Zn9Cu2Zr (I4_1/amd)
functional: DFT-r2SCAN
modulus of rigidity (G): 62 GPa
E: 157 GPa

Mg7Pd2Ga2 (C2/m)
functional: DFT-r2SCAN
modulus of rigidity (G): 21 GPa
E: 56 GPa

ZrSc8N6 (R-3)
functional: DFT-r2SCAN
modulus of rigidity (G): 78 GPa
E: 196 GPa

kesterite SnZnCuAgSe4
functional: DFT-r2SCAN
modulus of rigidity (G): 21 GPa
E: 55 GPa

ZrHfP (Pnnm)
functional: DFT-r2SCAN
modulus of rigidity (G): 81 GPa
E: 206 GPa

Sc4GeSe3 (Pm-3m)
functional: r²SCAN+rVV10
modulus of rigidity (G): 58 GPa
E: 143 GPa

NiTbGe (Pnma)
functional: DFT-r2SCAN
modulus of rigidity (G): 61 GPa
E: 155 GPa

Hf2GaSb3 (P-4m2)
functional: r²SCAN+rVV10
modulus of rigidity (G): 70 GPa
E: 171 GPa

Al2CaSi6O16 (P1)
functional: DFT-r2SCAN
modulus of rigidity (G): 36 GPa
E: 90 GPa

Th3P4-type Hf3N4
functional: DFT-r2SCAN
modulus of rigidity (G): 117 GPa
E: 297 GPa

SrNi3B (Imma)
functional: DFT-r2SCAN
modulus of rigidity (G): 50 GPa
E: 131 GPa

MgZnO2 (R-3m)
functional: r²SCAN+rVV10
modulus of rigidity (G): 96 GPa
E: 244 GPa

GaGeSe (R-3m)
functional: r²SCAN+rVV10
modulus of rigidity (G): 24 GPa
E: 60 GPa

ZrY4N5 (I4/m)
functional: DFT (LDA)
modulus of rigidity (G): 146 GPa
E: 354 GPa

Ta2Sr2O7 (Cmcm)
functional: r²SCAN+rVV10
modulus of rigidity (G): 77 GPa
E: 195 GPa

UMoC2 (Pnma)
functional: DFT-r2SCAN
modulus of rigidity (G): 145 GPa
E: 365 GPa